{"compound": "tetragonal Sc₅AgIn₄", "space_group": "P4/mmm", "method": "DFT-r2SCAN", "bare plasma frequency ωpl [eV]": 3.23, "RMS Fermi velocity [×10⁵ m/s]": 3.76, "ρλ [×10⁻¹⁶ Ω m²]": 20.1, "lowest plasma frequency ωp [eV]": 2.79, "ωp,max [eV]": 3.43, "ρ × λ (best axis) [×10⁻¹⁶ Ω m²]": 19.0}
{"compound": "orthorhombic TiCu₂Al₃", "space_group": "Cmmm", "method": "DFT-r2SCAN", "bare plasma frequency ωpl [eV]": 5.18, "RMS Fermi velocity [×10⁵ m/s]": 5.43, "ρλ [×10⁻¹⁶ Ω m²]": 11.1, "lowest plasma frequency ωp [eV]": 3.50, "ωp,max [eV]": 6.59, "ρ × λ (best axis) [×10⁻¹⁶ Ω m²]": 6.86}
{"compound": "monoclinic MoRhPd₄", "space_group": "P2/m", "method": "DFT-r2SCAN", "bare plasma frequency ωpl [eV]": 5.05, "RMS Fermi velocity [×10⁵ m/s]": 4.03, "ρλ [×10⁻¹⁶ Ω m²]": 8.80, "lowest plasma frequency ωp [eV]": 3.57, "ωp,max [eV]": 6.32, "ρ × λ (best axis) [×10⁻¹⁶ Ω m²]": 5.84}
{"compound": "MgCo3B2", "space_group": "P6422", "method": "DFT-r2SCAN", "bare plasma frequency ωpl [eV]": 1.10, "RMS Fermi velocity [×10⁵ m/s]": 1.17, "ρλ [×10⁻¹⁶ Ω m²]": 51.1, "lowest plasma frequency ωp [eV]": 0.90, "ωp,max [eV]": 1.18, "ρ × λ (best axis) [×10⁻¹⁶ Ω m²]": 42.9}